{"formula": "gallium selenide GaSe", "case": "2D sheet", "xc": "rVV10", "ionization energy [eV]": 5.99}